We ran r2SCAN on HSE06 geometries on a pair made of zinc substituting for aluminum and calcium substituting for aluminum in aluminum nitride (AlN) (charge 0, spin 1, about C1 symmetry, nucleus: N with 3 Al at 1.90 to 1.94 Å and 1 Ca at 2.23 Å, with the most spin) and found that its ¹⁴N NQCC is 4.53 MHz and its ∫(ρ↑ − ρ↓) dV over the atom's Voronoi cell is 0.678 electrons.